First-principles data

Formula & Symmetry & System & Functional & Remark & Result \\
\hline
2H-AlN & - & defect pair of the nitrogen self-interstitial and yttrium substituting for aluminum, charge +2, spin 1/2, about C1 symmetry, nucleus: N with 1 N at 1.19 Å, 1 Al at 1.88 Å and 1 Y at 2.35 Å, part of the defect and with the most spin & PBEsol on HSE06 geometries & - & isotropic ¹⁴N hfcc 7.60 MHz; dipolar hyperfine coupling T of ¹⁴N (A∥ = A$_{iso}$ + 2T) 25.7 MHz; C$_Q$(¹⁴N) 3.97 MHz; net unpaired spin inside the atomic Voronoi polyhedron 0.476 electrons \\
β-phase Si$_3$N$_4$(0001) with NH$_2$ at 6.0 and NH at 6.0 per nm², following replacement of 6.0 NH$_2$ per nm² with Cl & - & one impact of a neutral 25 eV Ar atom, normal incidence, impact parameters 0.08 Å to H (0.7 Å above the surface) and 0.49 Å to N (0.1 Å below), slab at 0 K, depth measured from the topmost host atom, positive inward & r2SCAN molecular dynamics & one trajectory, not a mean & E$_{kin}$ of the projectile at 35.9 fs 7.78 eV; E$_{kin}$ of the projectile at 44.3 fs 3.10 eV; E$_{kin}$ of the projectile at 87.8 fs 1.87 eV; E$_{kin}$ of the projectile at 123.7 fs 3.05 eV; E$_{kin}$ of the projectile at 169.5 fs 3.60 eV; E$_{kin}$ of the projectile at 199.6 fs 3.70 eV \\
P substituting for Cu at the coincidence interface of Al-terminated θ-CuAl2(001) with Ti(0001) & - & solute coverage 1 atom per 1.08 nm², 3:15 coincidence cell, 15° rotation, Ti strained 0.1% and -3.6% & GGA-PBEsol & the same calculation in r2SCAN missed its lab check; an idealized interface, with no sites tried inside the Ti; the partner has distorted; the interface was relaxed in a higher electronic state; the conductor would break within itself first; the fracture surfaces are metastable & Δ(2γ_int) per solute atom in the Rice-Wang model, solute on the CuAl$_2$ fracture surface (negative = embrittling) 0.83 eV \\
GaAlAs$_2$ (space group P-4m2) in which Si replaces 6.25% of the Ga atoms (6.8×10²⁰ cm⁻³) & - & non-SOC calculation, ordered alloy host at its undoped r2SCAN lattice constants, periodic neutral impurity array & LAK on r2SCAN geometries & not checked against measurements & ε$_F$ − ε$_c$ for rigid undoped-host bands at matched electron concentration 0.391 eV; density of states at the Fermi energy for a rigid-band model of the pristine host with equal electron density 5.3e+21 per eV per cm³ \\
amorphous In-Ga oxide (In:Ga = 1:2) & - & H atom (neighbours Ga at 1.72 Å (which has 4 O), In at 2.11 Å (5 O); nearest O at 2.43 and 2.49 Å) at interstitial H (charge -1; as H on metal; nearest metals Ga at 1.7 Å, In at 2.1 Å, Ga at 2.5 Å, Ga at 3.1 Å and Ga at 3.4 Å) & r²SCAN & such values missed their lab check, which had only other elements; a learned potential made the glass; usually not the lowest form at this charge & C_Q(²H) 0.035 MHz; electric field gradient asymmetry parameter 0.76 \\
O-deficient, N-doped tetragonal Hf$_{0.5}$Zr$_{0.5}$O$_2$ (P42/nmc) with 3.12% N on anion sites and 1.56% compensating vacancies on O sites & - & on a (111) polar-phase template at -2% epitaxial strain, in its own energetically favored orientation, one Hf$_{16}$Zr$_{16}$O$_{61}$N$_2$ quasirandom configuration & GGA-PBEsol & not checked against measurements; the tetragonal cell is distorted, and is tetragonal only on average & direction-averaged optical permittivity 5.45 \\
zinc-blende GaP & - & defect pair of zinc substituting for gallium and silicon substituting for gallium, charge 0, Cs symmetry, local vibrational mode: the 3rd highest of 3 & RPBE at r2SCAN's lattice & - & ω$_{harm}$ (64-site cell, 1 k-point) 451 1/cm \\
surface reaction Ru(CH$_2$CHCH$_2$)$_2$(ads) + O(ads) → Ru(CH$_2$CHCH$_2$)(ads) + CH$_2$CHCH$_2$O(ads) on Ru(0001) & - & - & rev-vdW-DF2 & this method missed its lab check; the saddle is only one stage's, and another may be higher; a lower path, on which other bonds change too, may exist; the barrier may be far too high, as the path may not begin at the reactant's lowest pose; DFT didn't follow the whole path & activation energy relative to the separately adsorbed reactants 2.44 eV \\
amorphous Si$_{40}$O$_{40}$N$_{18}$C$_{10}$H$_{14}$ cell representing SiOCN with 11 at.% H & - & reaction Si-C + HBr → Si-Br + H-C of one molecule with one Si-C bond, one 2.03 Å Si–C bond chosen for a low transition state, attacked Si bonded to 1 O, 1 N and 2 C, leaving C bonded to 4 Si at 99°, 115° and 116° to the bond & transition-state theory on r2SCAN+rVV10 & not checked against measurements; the glass is a bond-switching model; may be several orders of magnitude too high; the highest of 2 saddles; no tunnelling or back reaction & log10 rate coefficient (s⁻¹, molecule already at the bond, 25 °C) -8.4; lg r at 25 °C (reaction frequency r per bond in s⁻¹, gas uptake equilibrated at 1 bar) -8.4 \\
In-Zn-O in the amorphous phase (In:Zn at. ratio 5:1) & - & In atom (with a share of the trapped electrons; neighbours O at 2.10, 2.17 and 2.21 Å; nearest metal In at 2.82 Å; 3.06 Å from the defect) at interstitial H (charge -1; as a hydroxyl; nearest metals In at 2.6 Å, In at 2.8 Å, In at 2.8 Å, In at 2.8 Å and In at 2.8 Å) & LAK ΔSCF on r2SCAN geometries & not checked against measurements; a learned potential made the glass; it may ionize in a larger cell; metals trap two of the electrons, and in HSE06 such forms are almost never as stable as charge +1; includes a lasting rearrangement of the glass; without the cell's charged background, about 0.2 eV higher per unit of positive charge & In 3d binding energy relative to the average for indium in the defect-free film -0.33 eV \\
gas-phase oxygen atom transfer reaction CoCl$_2$ + N$_2$O → CoOCl$_2$ + N$_2$ & - & - & ωB97X-D3(BJ) & - & reaction entropy change ΔS at 298 K and a pressure of 1 bar 18.3 J/(mol K); ΣZPE(products) − ΣZPE(reactants) -7.7 kJ/mol \\
h-BN & - & defect pair of beryllium substituting for boron and aluminum substituting for boron, -1 charge state, lattice parameters fixed at experimental values & r²SCAN & - & Q_N (Bader, single atom at r = 0.7 Å from the defect centre) -2.30 e; Q_B (Bader, single atom at r = 1.8 Å from the defect centre) 2.23 e; Q_B (Bader, single atom at r = 2.2 Å from the defect centre) 2.23 e; Q_N (Bader, single atom at r = 2.3 Å from the defect centre) -2.26 e; Q_N (Bader, single atom at r = 2.5 Å from the defect centre) -2.26 e; Q_N (Bader, single atom at r = 2.6 Å from the defect centre) -2.25 e \\
gas-phase ligand-exchange reaction SiH$_2$ClCH$_3$ + Al(CH$_3$)$_3$ → SiH$_2$(CH$_3$)$_2$ + Al(CH$_3$)$_2$Cl & - & - & transition-state theory with Eckart tunneling on PBE0-D3(BJ)//ωB97X-D3(BJ) & not checked against measurements & log₁₀ of the rate coefficient in cm³ molecule⁻¹ s⁻¹ at 100 °C in the high-pressure limit -25.2; log₁₀ of the rate coefficient in cm³ molecule⁻¹ s⁻¹ at 200 °C in the high-pressure limit -23.1; log₁₀ of the rate coefficient in cm³ molecule⁻¹ s⁻¹ at 300 °C in the high-pressure limit -21.6; log₁₀ of the rate coefficient in cm³ molecule⁻¹ s⁻¹ at 400 °C in the high-pressure limit -20.6 \\
baddeleyite-type HfO$_2$ & - & iridium in an interstitial position, charge +2, spin 1/2, about Ci symmetry, nucleus: O with 4 Hf at 2.19 to 2.28 Å, 2.64 Å from the atom with the most spin, mean of 2 alike & r2SCAN on HSE06 geometries & in a test radical the isotropic part was over 25% off the all-electron value & isotropic hyperfine interaction with the oxygen-17 nucleus -54.6 MHz; ¹⁷O dipolar hyperfine coupling T (A∥ = a$_{iso}$ + 2T) -14.4 MHz \\
H at the Σ7 (321)[-111] symmetric tilt grain boundary in fcc Ir & - & 1.21 solute atoms per nm² & r²SCAN & this method missed its lab check & minimum segregation energy over all sites, relative to the most stable bulk Ir site (negative if bound) -0.75 eV \\
4H-SiC & P63mc & O on C's site next to Ti on Si's site, 4H polytype, charge +1, spin 1/2, on the hexagonal site of C and the quasi-cubic site of Si, about Cs symmetry, nucleus: C with 3 Si at 1.83 to 1.85 Å and 1 Ti at 2.00 Å, 2.0 Å from the atom with the most spin, mean of 2 alike & HSE & - & principal ¹³C hyperfine coupling constant of smallest magnitude -9.45 MHz; intermediate-magnitude principal value of the ¹³C hyperfine tensor -10.8 MHz; largest-magnitude principal component of the carbon-13 HFC tensor -11.8 MHz; core contribution to A$_{iso}$(¹³C) 2.45 MHz \\
zinc-blende GaAs & F$\bar{4}$3m & carbon in an interstitial position, lowest formation energy configuration for each q & DD-r2SCAN & the spin is unsure & algebraically smallest eigenvalue of P$_{ij}$, the elastic dipole tensor, in the 0 charge state (positive if the crystal expands) -0.3 eV; second-largest principal component of the elastic dipole tensor for charge state 0 (positive if the defect expands the lattice) 7.5 eV; largest principal value of the elastic dipole tensor in charge state 0 (positive for lattice expansion) 12.9 eV \\
the gas-phase protolysis TaCp(CO)4 + CH3OH → Ta(CH3O)(CO)4 + CpH & - & - & r2SCAN-D4//ωB97X-D3(BJ) & the same calculation in ωB97M-V missed its lab check on transition metals' reaction enthalpies & reaction enthalpy ΔH$_r$ (298 K) 94.3 kJ/mol \\
penetration of atomic fluorine into the aluminum-terminated (100) surface of NiAl & - & F coverage 4.5 nm⁻² (3 per cell), least strongly bound atom, lowest-energy subsurface site at depth ≤ 2.15 Å → lowest-energy site at depth 2.15–4.3 Å, others stay on the surface & r2SCAN+rVV10 + harmonic transition-state theory on rescaled rev-vdW-DF2 geometries and vibrations & not checked against measurements; metastable, as a structure with another adatom moved lies lower & log10 of the rate coefficient in 1/s at 200 °C 0.3; log10 of the rate coefficient in 1/s at 300 °C 2.5; log10 of the rate coefficient in 1/s at 400 °C 4.0 \\
In-Ga-O in the amorphous phase (In:Ga at. ratio 1:5) & - & Ga atom (bonded to 5 O; 2.48 Å from the defect) at an O vacancy (charge +2; the missing O was bonded to 3 Ga; nearest metals Ga at 1.8 Å, Ga at 2.0 Å, Ga at 2.3 Å, Ga at 2.5 Å and Ga at 3.2 Å) & r²SCAN & not checked against measurements; a learned potential made the glass; includes a lasting rearrangement of the glass; without the cell's charged background, about 0.2 eV higher per unit of positive charge; with the core hole its sign may differ & initial-state Ga 1s core-level shift (CLS) from the mean Ga binding energy in the defect-free film -0.32 eV; defect-induced initial-state shift in the Ga 1s binding energy of the same atom -0.30 eV \\
In-Zn-O in the amorphous phase (In:Zn at. ratio 2:1) & - & O atom (bonded to 2 In and 2 Zn; 3.12 Å from the defect) at an O vacancy holding one H (charge -1; as H on metal; the missing O was bonded to 3 In; nearest metals In at 1.8 Å, In at 2.0 Å, In at 3.0 Å, In at 3.5 Å and Zn at 3.5 Å) & r²SCAN & not checked against measurements; a learned potential made the glass; it may ionize in a larger cell; metals trap two of the electrons, and in HSE06 such forms are almost never as stable as charge +1; includes a lasting rearrangement of the glass; without the cell's charged background, about 0.2 eV higher per unit of positive charge; with the core hole its sign may differ & initial-state O 1s core-level shift (CLS) from the mean O binding energy in the defect-free film -0.27 eV; defect-induced initial-state shift in the O 1s binding energy of the same atom -0.39 eV \\
amorphous oxide with a metal composition of In:Ga:Zn = 1:3:6 & - & O atom (neighbours Zn at 1.92 Å (which has 3 O), Zn at 1.96 Å (4 O), Zn at 2.03 Å (3 O), In at 2.35 Å (5 O); 2.66 Å from the defect) at an O vacancy (charge 0; the missing O was bonded to 1 Ga and 3 Zn; nearest metals Zn at 1.4 Å, Ga at 1.6 Å, Zn at 2.4 Å, Zn at 2.6 Å and Zn at 3.3 Å) & r²SCAN & such values missed their lab check; a learned potential made the glass; includes a lasting rearrangement of the glass & C_Q(¹⁷O) -4.10 MHz; electric field gradient asymmetry parameter 0.12 \\
wurtzite AlN alloyed with B and La at 8.33% and 8.33% of the cation sites, respectively & - & zero external stress, single Al$_{40}$B$_4$La$_4$N$_{48}$ SQS cell, concerted ferroelectric switching via layered hexagonal geometry & HSE06 on r2SCAN+rVV10 geometries & not checked against measurements & ferroelectric switching barrier 294.7 meV per formula unit \\
gas-phase ligand-exchange reaction SiHF$_3$ + SiH$_4$ → SiH$_2$F$_2$ + SiH$_3$F & - & - & transition-state theory with Eckart tunneling on PW6B95-D3(BJ)//ωB97X-D3(BJ) & not checked against measurements & log₁₀ of the rate coefficient in cm³ molecule⁻¹ s⁻¹ at 100 °C in the high-pressure limit -36.5; log₁₀ of the rate coefficient in cm³ molecule⁻¹ s⁻¹ at 200 °C in the high-pressure limit -31.4; log₁₀ of the rate coefficient in cm³ molecule⁻¹ s⁻¹ at 300 °C in the high-pressure limit -28.1; log₁₀ of the rate coefficient in cm³ molecule⁻¹ s⁻¹ at 400 °C in the high-pressure limit -25.8 \\
alpha-SnO & P4/nmm & defect pair of potassium substituting for tin and fluorine substituting for oxygen, charge 0, atom: F with 3 Sn at 2.31 to 2.37 Å, 1 K at 2.53 Å and 4 O at 2.61 to 2.83 Å, part of the defect & r²SCAN & - & ground-state partial charge on fluorine from Bader analysis -0.83 e \\
amorphous HfO2 on amorphous In2O3 & - & In atom (bonded to 5 O at 2.08 to 2.19 Å; 2.7 Å from the defect's centre; 3.5 Å into the amorphous In2O3 from the interface) at interstitial H (charge +1; 2.1 Å into the amorphous In2O3 from the interface) in a stack & PBEsol ΔSCF on HSE06 geometries & atoms' shifts narrowly missed their lab check; one small model of the interface & In 3d BE shift (reference: mean peak position inside the amorphous In$_2$O$_3$, defect absent) 0.31 eV; In 3d ΔBE (initial-state part, ref. mean BE inside a-In$_2$O$_3$ without the defect) 0.30 eV; screening contribution to the In 3d binding-energy shift with respect to the average inside the a-In$_2$O$_3$ without the defect 0.01 eV \\
Si2N2O & Cmc21 & Mn on Si's site, charge +1, spin 1, about C1 symmetry, nucleus: Si with 1 O at 1.61 Å and 3 N at 1.71 to 1.76 Å, 3.12 Å from the atom with the most spin & HSE & - & net unpaired spin inside the atomic Voronoi polyhedron 0.009 electrons; s-orbital spin population in the atom's PAW sphere 0.002 electrons; net p-electron spin within the atom's projector augmented-wave sphere 0.004 electrons; atomic d spin population ρ$_d$ (PAW sphere) 0.002 electrons \\
reaction Ta((CH3)3CN)(N(CH3)2)3(NH3)* → Ta((CH3)3CN)(HN(CH3)2)(N(CH3)2)2(NH2)* on N-terminated ε-TaN(10-11) & - & - & rev-vdW-DF2 & this method missed its lab check; a pose with a barely broken bond is lower; further bonds break past the saddle & activation barrier relative to the adsorbed reactant 0.99 eV \\
amorphous oxide with a metal composition of In:Ga:Zn = 10:1:1 & - & In atom (neighbours O at 2.14, 2.25, 2.25, 2.41 and 2.57 Å; H at 1.75 Å; nearest metal Zn at 3.06 Å; 1.75 Å from the defect) at an O vacancy holding one H (charge -1; as H on metal; the missing O was bonded to 4 In; nearest metals In at 2.0 Å, In at 2.5 Å, In at 2.5 Å, Ga at 2.7 Å and In at 3.2 Å) & LAK on r2SCAN geometries & such values missed their lab check, which had only other elements; a learned potential made the glass; it may ionize in a larger cell; metals trap two of the electrons, and in HSE06 such forms are almost never as stable as charge +1; includes a lasting rearrangement of the glass & C_Q(¹¹⁵In) -434 MHz; electric field gradient asymmetry parameter 0.29 \\
solid Ca(C12H26O6)(hfac)2 (C12H26O6 has SMILES COCCOCCOCCOCCOCCOC) & - & molecular crystal, SG C2/c, 4 f.u./primitive cell, hypothetical packing modeled on the Ba analog & rev-vdW-DF2 & - & d$_{avg}$(Ca–O) 2.615 Å; closest intermolecular H···H contact 2.00 Å; intermolecular d$_{min}$(O···H) 2.36 Å; intermolecular d$_{min}$(F···C) 2.97 Å \\
Zr$_2$Al$_2$O$_7$ with an amorphous structure & - & one N2 molecule, at the bottleneck of one simulation cell, centered 1.51 Å from the nearest atom of the unperturbed glass, shortest guest–host contact N···O 2.17 Å & r2SCAN+rVV10 & not checked against measurements; a learned potential made the glass; bonds of the glass change; for the intact gas, which may also react with the glass; the gas is partly an ion, which semilocal DFT favours; a lower path may be missing & permeation energy barrier ΔE$_{perm}$ (top of the easiest pathway through the glass, with the free gas as zero) 5.72 eV; diffusion barrier (highest point on the lowest-barrier path through the glass, relative to the lowest-energy site) 3.90 eV; ZPE-corrected minus uncorrected permeation barrier 0.09 eV \\
SiGe (F-43m) with V on 1.56% of the Ge sites (3.7×10²⁰ cm⁻³) & - & ordered alloy, periodic array of neutral dopants, at the undoped r2SCAN lattice, no spin-orbit coupling & LAK on r2SCAN geometries & not checked against measurements & mean energy of the majority-spin V d level in the valence band above the valence band edge -0.44 eV; bottom of the majority-spin V d level in the valence band (above the valence band edge) -1.14 eV; maximum energy of the majority-spin V d level in the valence band, relative to the valence band maximum -0.22 eV; fractional occupation of the majority-channel V d level in the valence band 100 %; share on V of the majority-spin V d level in the valence band 54 % \\